[optB88-vdW//rev-vdW-DF2] the reaction CoCp(CO)2* → Co(CO)2* + (Cp)* on Si-terminated CoSi2(111) (remark: the same calculation in rev-vdW-DF2 missed its lab check; DFT didn't follow the whole path): activation energy (Ea) relative to the adsorbed reactant state = 0.72 eV, transition-state energy relative to the gas-phase reactant = -0.60 eV